[DFT (r2SCAN)] BaLa2Co (space group R-3m), (11-20) surface, 8.1 Å film: DOS near EF (about ±0.2 eV) = 1.343 states/eV per atom
[MS-B86bl] Ga₂In₂Ba(100) surface (space group No. 139), 7.1 Å slab: DOS near EF (about ±0.2 eV) = 0.634 states/eV per atom
[DFT (PBEsol)] Zr2BiO2 (space group I4/mmm), (101) surface, 3.5 Å film: DOS near EF (about ±0.2 eV) = 0.375 states/eV per atom
[rMS-RPBEl] RaN2 (space group C2/c), (010) surface, 4.5 Å film: DOS near EF (about ±0.2 eV) = 0.678 states/eV per atom
[DFT (PBEsol)] ScYTe(100) surface (space group No. 129), 12.6 Å slab: DOS near EF (about ±0.2 eV) = 0.951 states/eV per atom
[WC] NiBa₂Ge(11-20) surface (space group No. 160), 6.4 Å slab: DOS near EF (about ±0.2 eV) = 1.049 states/eV per atom
[DFT (PBEsol)] Ga₂MoTa₃C₂(11-20) surface (space group No. 156), 6.2 Å slab: DOS near EF (about ±0.2 eV) = 0.614 states/eV per atom
[hybrid DFT (HSE06)] Zr₈Sc(001) surface (space group No. 139), 6.6 Å slab: DOS near EF (about ±0.2 eV) = 1.449 states/eV per atom
[HSE03] CuTa(110) surface (space group No. 129), 7.9 Å slab: DOS near EF (about ±0.2 eV) = 0.746 states/eV per atom
[DFT (PBEsol)] Nb₅Ta₂(10-11) surface (space group No. 166), 7.9 Å slab: DOS near EF (about ±0.2 eV) = 1.279 states/eV per atom
[r2SCAN+D3(BJ)-ATM] Cu₂PdHf₂(100) surface (space group No. 127), 6.8 Å slab: DOS near EF (about ±0.2 eV) = 0.822 states/eV per atom
[DFT (PBEsol)] Ir₄RuY₅(110) surface (space group No. 123), 9.6 Å slab (remark: doubtful): DOS near EF (about ±0.2 eV) = 0.592 states/eV per atom
[hybrid DFT (HSE06)] W3Mo3Al2 (space group R32), (10-10) surface, 4.0 Å film: DOS near EF (about ±0.2 eV) = 0.478 states/eV per atom
[DFT (PBEsol)] L12 CuAu₃ (remark: doubtful): DOS near EF (about ±0.2 eV) = 0.250 states/eV per atom
[DFT (PBEsol)] Ga₃PtSc₂YGe₂(010) surface (space group No. 38), 17.8 Å slab: DOS near EF (about ±0.2 eV) = 0.347 states/eV per atom
[HISS] CuAgLa, (110)-cut slab, thickness t ≈ 8 Å (ordered-cell indices), Sc substitution at the outermost La sites: DOS near EF (about ±0.2 eV) = 0.541 states/eV per atom
[HISS] GaCuIrV, (110)-cut slab, ≈10 Å thick, Cu → Au substitution at the outermost Cu sites (remark: doubtful: a missing or small moment may come from starting with too little spin, or none): DOS near EF (about ±0.2 eV) = 0.404 states/eV per atom
[v2-sregTM] Ag₃Pt₂(001) surface (space group No. 139), 10.3 Å slab: DOS near EF (about ±0.2 eV) = 0.454 states/eV per atom
[DFT (r2SCAN)] Pt₂YBa(110) surface (space group No. 123), 5.0 Å slab (remark: doubtful): DOS near EF (about ±0.2 eV) = 0.493 states/eV per atom
[HISS] SnNiLa₃ (space group No. 194): DOS near EF (about ±0.2 eV) = 0.679 states/eV per atom
[DFT (r2SCAN)] AgZrSc₄ (space group No. 123): DOS near EF (about ±0.2 eV) = 1.406 states/eV per atom
[DFT (r2SCAN)] Pt₅Cr, (010)-cut slab, ≈12 Å thick, Pt → Au substitution at the outermost Pt sites: DOS near EF (about ±0.2 eV) = 0.775 states/eV per atom, spin polarisation in the vicinity of the Fermi level = 58.39 %, max. atomic spin moment ms = 3.468 μ_B
[DFT (PBEsol)] Zr3Pd2In (space group P4/mmm): DOS near EF (about ±0.2 eV) = 0.881 states/eV per atom
[r2SCAN+SOC] Li2IrSi3 (space group P63/mmc), (10-10) surface, 4.3 Å film (remark: doubtful): DOS near EF (about ±0.2 eV) = 0.366 states/eV per atom